The reaction Ru(tmm)(CO)3 → C7H5O3Ru* + H* (by C-H scission; Ru(tmm)(CO)3 = tricarbonyl(trimethylenemethane)ruthenium) at a full inhibitor layer of pivalic acid (bound by tBuCOOH → C5H9O2* + ½ H2; 3.8 per nm²), less one molecule per cell, on clean Ru(0001) (1.57 nm² periodic slab model) was studied in optB88-vdW//r2SCAN+rVV10 (remark: not checked against measurements; the inhibitors move aside, over an unknown barrier), where its energy of the adsorbed products relative to the separated reactants equals -0.56 eV.
Within optB88-vdW//rev-vdW-DF2, the reaction Ir(CH2CHCH2)(CO)3* → Ir(CO)3* + CH2CHCH2* on Al/Ir-terminated IrAl(110) (remark: this method puts whole depositions too far uphill) is found to have a reaction energy E_rxn, non-interacting separate adsorbates of -0.42 eV.
The reaction C2F3O2* + H* → CF3COOH at a full inhibitor layer of CF3COOH (bound by CF3COOH + OH* → C2O2F3* + H2O; 3.4 per nm²) on amorphous SiO2 with 4.1 OH per 100 Å² of surface (1.45 nm² periodic slab model) was studied in r2SCAN+rVV10 (remark: this method missed its lab check on layers' densities and losses; one patch of a glass that a learned potential made; the slab has a lower form), where its reaction energy to the separated products equals 1.47 eV.
Within r2SCAN+rVV10//rev-vdW-DF2, the reaction MoH(EtCp)* → Mo(EtCp)* + H* on Mo(110) (remark: this method puts whole depositions too far uphill) is found to have a reaction energy E_rxn, non-interacting separate adsorbates of 0.04 eV.
the dissociation of adsorbed CH2CHCH2 into adsorbed CH2CHCH and H on Co(0001) was studied in optB88-vdW//rev-vdW-DF2 (remark: not checked against measurements), where its reaction energy E_rxn, non-interacting separate adsorbates equals 0.04 eV.
Within rev-vdW-DF2, the step Si3H8* + I* → SiH3SiH2SiH2* + HI* on Mo3Si(110) with Si termination (remark: not checked against measurements; an adsorbate has partly split) is found to have a reaction energy E_rxn, non-interacting separate adsorbates of 0.92 eV.
Within RPBE//rev-vdW-DF2, the reaction acac* → CH3CCHC(CH3)O* + O* on Si-terminated CoSi2(111) (acac: acetylacetonate) (remark: not checked against measurements) is found to have a reaction energy E_rxn, non-interacting separate adsorbates of 0.13 eV.
Within RPBE//rev-vdW-DF2, the reaction IrO(MeCp)* → Ir(MeCp)* + O* on Ir(211) (remark: this method puts whole depositions too far uphill) is found to have a reaction energy E_rxn, non-interacting separate adsorbates of -1.17 eV.
Within rev-vdW-DF2//r2SCAN+rVV10, the etch step (*Si)SiCl3 → *SiCl + SiCl2(g) (SiCl2 leaving; once the site has reacted with 2 HCl) on (2×1) Si(100) with H on every dimer atom, one each (in-plane supercell area: 1.18 nm2) (remark: not checked against measurements) is found to have a reaction energy with the products still adsorbed of 1.23 eV.
Within RPBE//rev-vdW-DF2, the reaction AlH(N(CH3)2)2* → AlH(N(CH3)2)* + N(CH3)2* on Al-terminated γ-TiAl(110) (remark: this method puts whole depositions too far uphill) is found to have a reaction energy E_rxn, non-interacting separate adsorbates of 0.35 eV.
Within rev-vdW-DF2, HCl(ads) + O(ads) → OH(ads) + Cl(ads) on Si-terminated TaSi2(10-12) (remark: not checked against measurements; the surface itself rearranges) is found to have a reaction energy E_rxn, non-interacting separate adsorbates of -0.73 eV.
CH* → C* + H* on the Si-terminated (110) surface of Mo5Si3 was studied in RPBE//rev-vdW-DF2 (remark: not checked against measurements), where its reaction energy E_rxn, non-interacting separate adsorbates equals 0.69 eV.
Within r2SCAN+rVV10, the reaction N-H* + PH3 → N-PH2* + H2 on amorphous Si2N2O with 1.7 NH2, 3.4 OH and 3.4 NH per nm² (1.18 nm² cell) (remark: not checked against measurements; its edge-sharing tetrahedra may be unusually reactive; one patch of a glass that a learned potential made; the slab has a lower form) is found to have an energy of the adsorbed products relative to the separated reactants of 0.23 eV, a net reaction energy with reactants and products at infinite separation of 0.30 eV and a reaction energy for desorption of the gaseous product of 0.07 eV.
Within RPBE//rev-vdW-DF2, the elementary step SiHN(C(CH3)(NCH3))(CH3)* → SiH* + Me-amd* over Ni-terminated δ-Ni2Si(100) in the b < a < c setting (Me-amd: N,N'-dimethylacetamidinate) (remark: not checked against measurements) is found to have a reaction energy E_rxn, non-interacting separate adsorbates of 0.20 eV.
surface decomposition of CCCC(CF)O* to CCCC(C)O* + F* on the Al termination of θ-CuAl2(001) was studied in rev-vdW-DF2 (remark: not checked against measurements; the surface itself rearranges), where its reaction energy E_rxn, non-interacting separate adsorbates equals -2.14 eV.
Within r2SCAN+rVV10//rev-vdW-DF2, the reaction Rh(acac)(cod)* + O* → Rh(acac)* + cyclo[CH(O)CH2CH2CHCHCH2CH2CH]* on Rh(111) (acac: acetylacetonate, cod: 1,5-cyclooctadiene) (remark: this method puts whole depositions too far uphill; the slab's lower magnetic state isn't used) is found to have a reaction energy E_rxn, non-interacting separate adsorbates of 1.48 eV.
Within rev-vdW-DF2, SiBr2I(ads) → SiBrI(ads) + Br(ads) on hexagonal MoSi2(10-11) (Si termination) (remark: not checked against measurements; the surface itself rearranges) is found to have a reaction energy E_rxn, non-interacting separate adsorbates of -0.83 eV.
Within HSE06-D3(BJ)//r2SCAN+rVV10 with a ωB97M-V cluster correction, the reaction Br* + H* → HBr(g) (recombinative desorption) at two neighbouring rebonded atoms at a step's foot (Si-Br and Ge-H) on stepped Si(001)-(2×1) with rebonded SB steps, Cl-terminated except at the reaction site (4.73 nm² simulation cell) (remark: not checked against measurements) is found to have a ΔE_r to the adsorbed product state, prior to desorption of 2.35 eV.
The etch step HF(g) → F (on 3 Y) + H (on 1 O) (HF splitting its H-F bond, starting over Y and O) on fluorinated bixbyite Y2O3(111), with 3.1 bridging F per nm² (1.94 nm² cell) was studied in rev-vdW-DF2//r2SCAN+rVV10 (remark: not checked against measurements), where its reaction energy from separated reactants to product equals -2.19 eV.
the reaction Mo(N(CH3)2)(NH)* → Mo(N(CH3)2)* + NH* on Mo/N-terminated β-Mo2N(001) was studied in optB88-vdW//rev-vdW-DF2 (remark: this method puts whole depositions too far uphill), where its reaction energy E_rxn, non-interacting separate adsorbates equals 0.68 eV.
The reaction O-[C3H9Si]* + HfCl4 → O-HfCl3* + [C3H9Si]Cl at a full inhibitor layer of (dimethylamino)trimethylsilane (bound by SiMe3(NMe2) + H* → SiC3H9* + C2H7N; 3.4 per nm²), less one molecule per cell, on amorphous InGaZnO4 with 6.9 OH per nm² (1.16 nm² cell) was studied in HSE06-D3(BJ)//r2SCAN+rVV10 (remark: not checked against measurements; includes a rearrangement of the surface; one patch of a glass that a learned potential made; the slab has a lower form), where its net reaction energy with reactants and products at infinite separation equals -0.72 eV.
the dissociation of adsorbed CH2OH to adsorbed CH2 and OH on Sc/Si-terminated ScSi(010) (c < a < b setting) was studied in optB88-vdW//rev-vdW-DF2 (remark: not checked against measurements; the program warned about an electronic state), where its reaction energy E_rxn, non-interacting separate adsorbates equals -1.27 eV.
The reaction O-[C4H12NSi]* + HfCl4 → O-HfCl3* + [C4H12NSi]Cl at a full inhibitor layer of bis(dimethylamino)dimethylsilane (bound by SiMe2(NMe2)2 + H* → SiC4H12N* + C2H7N; 1.8 per nm²) on amorphous Al2O3 with 7.2 OH per 100 Å² of surface (1.11 nm² periodic slab model) was studied in optB88-vdW//r2SCAN+rVV10 (remark: not checked against measurements; one patch of a glass that a learned potential made; the slab has a lower form), where its energy of the adsorbed products relative to the separated reactants equals -0.33 eV.
Within optB88-vdW//rev-vdW-DF2, the reaction Si2H6* → SiH3SiH2* + H* on Si-terminated C49-TiSi2(021) (axes a < c < b) (remark: not checked against measurements) is found to have a reaction energy E_rxn, non-interacting separate adsorbates of -1.03 eV.
Within rev-vdW-DF2, the reaction Ta(CH3C(CH2)(CH3)N)* → Ta* + CH3C(CH2)(CH3)N* on N-terminated ε-TaN(10-11) (remark: this method puts whole depositions too far uphill) is found to have a reaction energy E_rxn, non-interacting separate adsorbates of 0.75 eV.
The reaction O-[C4H12NSi]* + Hf(NEtMe)4 → O-Hf(NEtMe)3* + [C4H12NSi]NEtMe (Hf(NEtMe)4 = tetrakis(ethylmethylamido)hafnium) at a full inhibitor layer of bis(dimethylamino)dimethylsilane (bound by SiMe2(NMe2)2 + H* → SiC4H12N* + C2H7N; 1.7 per nm²), less one molecule per cell, on amorphous HfO2 with 6.7 OH per nm² (1.19 nm² cell) was studied in rev-vdW-DF2//r2SCAN+rVV10 (remark: not checked against measurements; one patch of a glass that a learned potential made), where its energy of the adsorbed products relative to the separated reactants equals -0.33 eV and its net reaction energy with reactants and products at infinite separation equals -0.19 eV.
Within r2SCAN+rVV10//rev-vdW-DF2, the reaction TiI4* + AlCl2* → AlCl2I* + TiI3* on Al-terminated Al3Ti(110) (remark: this method puts whole depositions too far uphill; may include the slab's own magnetism) is found to have a reaction energy E_rxn, non-interacting separate adsorbates of -0.12 eV.
Within r2SCAN+rVV10, the reaction OH* + BuPO3H2 → O2P(OH)Bu* + H2O (BuPO3H2 = butylphosphonic acid) on amorphous TiO2 with 4.1 OH per 100 Å² of surface (1.46 nm² periodic slab model) (remark: not checked against measurements; one patch of a glass that a learned potential made; other bonds change too; the path is probably at a poor site) is found to have an energy of the adsorbed products relative to the separated reactants of -1.79 eV, a net reaction energy with reactants and products at infinite separation of -1.49 eV and a reaction energy for desorption of the gaseous product of 0.30 eV.
Within optB88-vdW//r2SCAN+rVV10, the reaction [C5H13O2Si]* + Ru(tmm)(CO)3 → [C5H13O2Si]Ru(tmm)(CO)2* + CO (Ru(tmm)(CO)3 = tricarbonyl(trimethylenemethane)ruthenium) at a full inhibitor layer of trimethoxy(propyl)silane (bound by Si(nPr)(OMe)3 + H* → SiC5H13O2* + CH4O; 1.6 per nm²) on amorphous Ta2O5 with 4.7 OH per 100 Å² of surface (1.27 nm² periodic slab model) (remark: not checked against measurements; one patch of a glass that a learned potential made; the slab has a lower form) is found to have an energy of the adsorbed products relative to the separated reactants of 0.72 eV and a net reaction energy with reactants and products at infinite separation of 0.95 eV.
Within optB88-vdW//r2SCAN+rVV10, the reaction Hf(NMe2)4 → Hf(NMe2)3* + NMe2* (Hf(NMe2)4 = tetrakis(dimethylamido)hafnium) at a full inhibitor layer of diethyl sulfide (bound by Et2S → C4H9S* + ½ H2; 2.7 per nm²), less one molecule per cell, on bare Cu(111) (1.48 nm² cell) (remark: not checked against measurements; the inhibitors move aside, over an unknown barrier) is found to have an energy of the adsorbed products relative to the separated reactants of 0.01 eV.
Within rev-vdW-DF2, the carbon-depositing step CNH2* → NH2* + C* on the (111) face of nickel (remark: not checked against measurements) is found to have a reaction energy E_rxn, non-interacting separate adsorbates of 0.64 eV.
Within RPBE//rev-vdW-DF2, bond cleavage in CHNH* to yield CH* and NH* on the Si-terminated TiSi(210) slab (bulk cell with b < c < a) (remark: not checked against measurements) is found to have a reaction energy E_rxn, non-interacting separate adsorbates of -0.75 eV.